First-principles data

| Crystal | System | Functional | Remark | Transition-state energy relative to the adsorbed state [eV] | Transition-state energy relative to the separated reactants [eV] | Activation energy for the back reaction [eV] |
|---|---|---|---|---|---|---|
| clean Ge(111)-2×2 with adatoms | reaction GaCl3(g) → GaCl2* + Cl* (dissociative adsorption; GaCl2 goes to the Ge rest atom and Cl to the Ge adatom) at an adatom and the nearest rest atom (bare Ge and bare Ge), 1.66 nm² cell | RPBE//r2SCAN+rVV10 | r2SCAN+rVV10 missed its lab check on barriers | 0.18 | -0.63 | 0.09 |